{"formula": "SbO(AsO4)", "sg": "P212121, No. 19", "case": "121Sb Mössbauer spectrum", "xc": "r2SCAN", "Sb Mössbauer isomer shift with respect to InSb [mm/s]": 8.90, "Sb quadrupole coupling constant [mm/s]": -3.30, "principal component of the electric field gradient at the antimony site [×10²¹ V/m²]": 7.52, "EFG asymmetry (Sb)": 0.57}
{"formula": "KZnSbS3", "sg": "P21/m, No. 11", "case": "121Sb Mössbauer spectrum", "xc": "r²SCAN+rVV10", "Sb Mössbauer isomer shift with respect to InSb [mm/s]": -6.68, "Sb quadrupole coupling constant [mm/s]": 10.06, "principal component of the electric field gradient at the antimony site [×10²¹ V/m²]": -22.9, "EFG asymmetry (Sb)": 0.08}
{"formula": "Hf6MoSb2", "sg": "P-62m, No. 189", "case": "121Sb Mössbauer spectrum", "xc": "r2SCAN", "Sb Mössbauer isomer shift with respect to InSb [mm/s]": 2.33, "Sb quadrupole coupling constant [mm/s]": 0.63, "principal component of the electric field gradient at the antimony site [×10²¹ V/m²]": -1.43, "EFG asymmetry (Sb)": 0.00}
{"formula": "Pd4TlSb2As", "sg": "Imm2, No. 44", "case": "121Sb Mössbauer spectrum", "xc": "r2SCAN", "Sb Mössbauer isomer shift with respect to InSb [mm/s]": -0.43, "Sb quadrupole coupling constant [mm/s]": -1.61, "principal component of the electric field gradient at the antimony site [×10²¹ V/m²]": 3.66, "EFG asymmetry (Sb)": 0.49}